PBEsol run on CsC2O2 [#12] finished: mean atomic volume = 19 Å³ per atom
r2SCAN run on NbNi2 [Cmcm], +1.6% biaxial strain in the (001) plane finished: mean atomic volume = 13 Å³ per atom
TM run on MgRh2B2 [I4/mmm], on the lattice of MgCo2B2 finished: electronic DOS in a window of about ±0.2 eV centered on the Fermi energy = 0.213 states/eV per atom
r2SCAN run on Ba2YK5S6 [#12] finished: lowest optical phonon frequency at Γ (imaginary shown as negative) = -55.24 cm^-1
r2SCAN run on AuCu2Zn [Pmmm] finished: lattice constant a = 2.801 Å, lattice parameter b = 3.477 Å, length of lattice vector c = 5.562 Å, density = 11.94 g cm⁻³, ⟨dNN⟩ = 2.591 Å
HSEsol run on Ga3NAs2 [#156] (remark: without LO-TO splitting) finished: top zone-centre optical mode = 603 cm^-1
PET-MAD-S 1.6 (machine-learned potential) run on Cd4SnSe5 [I4/mmm], +1% uniaxial strain along [110] (remark: without LO-TO splitting) finished: top zone-centre optical mode = 166 cm^-1
HSEsol run on Pt10GaSn [P-1] finished: calculated band gap = 0.0 eV